Calculated properties

r2SCAN predicts that Pd diffusion along the coincidence interface of Cu(111) with Ru(0001) (matched at 13:12 surface cells, rotated by 16.1°, Ru strained by -2.7% and -2.7%) (remark: this method missed its lab check; an idealized interface) has a vacancy-mediated migration barrier of substitutional Pd on Cu sites along [-101], as an Pd–vacancy pair of 0.84 eV and a vacancy-mediated migration barrier of substitutional Pd on Cu sites along [1-21], as an Pd–vacancy pair of 0.84 eV.

PBEsol predicts that Pd grain-boundary diffusion in fcc Cu along the Σ5 (210)[001] symmetric tilt boundary (remark: the same calculation in r2SCAN missed its lab check) has a vacancy-mediated migration barrier of substitutional Pd on Cu sites along [001], as an Pd–vacancy pair of 0.80 eV, a vacancy-mediated migration barrier of substitutional Pd on Cu sites along [1-20], as an Pd–vacancy pair of 0.89 eV, an activation energy for migration of the Pd interstitial or interstitialcy along [001] of 1.23 eV and an activation energy for migration of the Pd interstitial or interstitialcy along [1-20] of 1.59 eV.